## pristine InP (110) facet, surface In atom (bonded to 3 P, and to N of the adsorbate; 0.1 Å below the adsorbate-free surface's top heavy atom) beside the adsorbed product of the step NH3 → NH2* + H* (NH3 dissociates at a bond to H), areal coverage of 0.68 per square nanometer
PBEsol ΔSCF on r²SCAN+rVV10 geometries results
remark: its lab check passed, but had no case like this; its calibration, in a metal, may not carry over; the product may have lower forms
In 3d5/2 binding energy (referenced to the vacuum level of the adsorbate-free surface, calibrated to one measured line): 448.83 eV

## hydroxylated cubic bixbyite In2O3(111) (3.4 bridging OH/nm²), surface In atom (bonded to 5 O, and to N of the adsorbate; 1.3 Å below the adsorbate-free surface's top heavy atom; one of 2 alike) beside the adsorbed product of the step OH* + NH3 → NH2* + H2O, areal coverage of 0.56 per square nanometer
HSE06 ΔSCF on r²SCAN+rVV10 geometries results
remark: its calibration, in a metal, may not carry over; the product may have lower forms
In 3d5/2 binding energy (referenced to the vacuum level of the adsorbate-free surface, calibrated to one measured line): 448.39 eV